gaseous WOI2, 10 Pa in a N2 background of 100 Pa by unimolecular rate theory on CCSD(T)//PBE0-D3(BJ) (remark: the same calculation in ωB97M-V missed its lab check on main-group rates) -> log k upper limit (base 10, k in s⁻¹) for total one-step unimolecular decomposition at 100 °C -30.8, log k upper limit (base 10, k in s⁻¹) for total one-step unimolecular decomposition at 200 °C -21.7, log k upper limit (base 10, k in s⁻¹) for total one-step unimolecular decomposition at 300 °C -15.9, log k upper limit (base 10, k in s⁻¹) for total one-step unimolecular decomposition at 400 °C -11.8
polar orthorhombic (Pca2_1) ZrO2, Gd on 6.25% of cation sites, Sc on 6.25% of cation sites, compensating O vacancies on 3.12% of O sites, 0 GPa, Zr28Gd2Sc2O62 quasirandom supercell, single configuration by DFT (PBEsol) (remark: not checked against measurements; a more distorted form of the stress-free polar phase is lower; 4f levels left out) -> theoretical energy gap (counting any defect levels) 3.51 eV
Ru2Zr (P63/mmc), relaxed using the r2SCAN functional by r2SCAN + Boltzmann transport with a constant mean free path (remark: this method missed its lab check; the mean Hall coefficient's sign depends on the scattering that is assumed; the bands' parts of the mean Hall coefficient nearly cancel, so unequal scattering could change even its sign) -> normal Hall coefficient at 295 K (low field along a, negative for n-type conduction) 1.36 ×10⁻¹⁰ m³/C, R_H (ordinary, B → 0, B ∥ c, T = 295 K, negative if electron-like) -1.80 ×10⁻¹⁰ m³/C, ordinary Hall coefficient R_0 in the weak-field limit at 295 K, averaged over directions (negative for electron-like carriers) 0.308 ×10⁻¹⁰ m³/C
wurtzite GaN (P63mc), F on N's site next to interstitial F, charge +1, atom: F with 2 Ga at 1.85 to 1.91 Å and 1 F at 2.13 Å, part of the defect by DFT (r2SCAN) -> ground-state q_Bader(F) -0.80 e
Cu(H2O)4+ + C2H3N4- = Cu(C2H4N4)(OH) + 3 H2O (in aqueous solution), ligand, in any protonation state: 3-amino-1,2,4-triazole by LC-ωPBE-D3(BJ)/SMD//B3LYP-D4 with no outer waters (remark: the same calculation in ωB97M-V/SMD missed its lab check; the method's mean absolute error on like measurements is 8.8 log units) -> log10 of the complex formation constant at 25 °C 19.9
amorphous SiO2 with 4.1 OH per nm², reaction O-[C6H15Si]* + Ru(EtCp)2 → O-Ru(EtCp)* + [C6H15Si]EtCp (Ru(EtCp)2 = bis(ethylcyclopentadienyl)ruthenium) at a full inhibitor layer of butyl(dimethylamino)dimethylsilane (bound by SiMe2(nBu)(NMe2) + H* → SiC6H15* + C2H7N; 2.1 per nm²), less one molecule per cell,, 1.45 nm² cell by optB88-vdW//r2SCAN+rVV10 (remark: not checked against measurements; a higher saddle may lie on the way; from a constrained structure, not a true saddle; one patch of a glass that a learned potential made; the slab has a lower form) -> transition-state energy relative to the separated reactants 2.69 eV, activation barrier from the adsorbed state 4.08 eV
InGaZnO4 (amorphous, 6.9 surface OH per nm²), surface Ga atom (bonded to 4 O, and to Cl of the adsorbate; 2.0 Å below the adsorbate-free surface's top heavy atom) beside reacted SiCl4 (split into Cl3Si (on O) and Cl (on Ga)), θ = 0.86 nm⁻² by r2SCAN ΔSCF on r2SCAN+rVV10 geometries (remark: its lab check passed, but had no case like this; one small patch, and a learned potential made the glass; the surface is metastable, as it has a lower form; its calibration, in a metal, may not carry over; other products may be lower) -> Ga 2p3/2 binding energy (referenced to the vacuum level of the adsorbate-free surface, calibrated to one measured line) 1121.97 eV
Mg-doped wurtzite BeO with Mg on 16.7% of cation sites, zero stress, single Be40Mg8O48 SQS, monodomain state by r2SCAN+rVV10 -> frozen-ion piezoelectric stress coefficient e33 -0.47 C m⁻², piezoelectric tensor component e33, internal-displacement contribution 1.48 C m⁻², clamped-ion C33 452 GPa